Simulation summary

When cubic strontium stannate [Pm3̄m, cubic] (+3% biaxial strain in (111), no Poisson relaxation) is calculated with HSE06 (remark: doubtful: two programs disagree under PBEsol), the theoretical band gap is 2.30 eV. In the lab, unstrained SrSnO3 (orthorhombic perovskite, Pnma) shows a band gap of 4.27 eV (indirect).
When PtNi₈CuSn₂ intermetallic [P3m1, trigonal] is calculated with HSE06, the theoretical band gap is 0.00 eV.
When V₃Rh intermetallic [Pm3̄n, cubic] is calculated with optB86b-vdW, the theoretical band gap is 0.00 eV. In experiments on V3Rh (Pm-3n), the band gap is 0 eV (A15, a metal, no gap).
We ran HSE06 on C₃Ge₄Si [Pmm2, orthorhombic] (under 8 GPa pressure) and found that its theoretical band gap is 0.00 eV.
When rock-salt InP [Fm-3m] is calculated with LDA, the theoretical band gap is 0.00 eV. In the lab, InP (F-43m) shows a band gap of 1.34 eV (298 K).
When TiMoReSe₆ (titanium molybdenum rhenium selenide) [Cm, monoclinic] (ε_biax = -3.6% in the (010) plane) is calculated with optB88-vdW, the theoretical band gap is 0.00 eV.
When Mg₄Nb₂O₉ (magnesium niobium oxide) [P6₃/m, hexagonal] is calculated with LC-ωPBE, the theoretical band gap is 11.26 eV.
When RbVBr₆ (rubidium vanadium bromide) [F4̄3m, cubic] (uniaxial ε_[001] = +4.5%, ε_⊥ = 0) is calculated with mTASK, the theoretical band gap is 0.99 eV.
We ran mTASK on GeSb2Te4 [R3m] (-1.2% uniaxial strain along [11-20]) and found that its theoretical band gap is 0.15 eV.
When diiron boride (Fe₂B) [I4/mcm, tetragonal] (under 4.5 GPa pressure) is calculated with PBEsol+SOC, the theoretical band gap is 0.00 eV. In experiments on Fe2B (I4/mcm) at ambient pressure, the band gap is 0 eV (a metal, no gap).
We ran PBEsol on La₂SbSe [P4/mmm, tetragonal] and found that its theoretical band gap is 0.00 eV.
When mercury(I) sulfate (Hg₂SO₄) [P2/c, monoclinic] (uniaxial ε_[010] = -2.4%, ε_⊥ = 0) is calculated with HSE06@PBE, the theoretical band gap is 3.00 eV.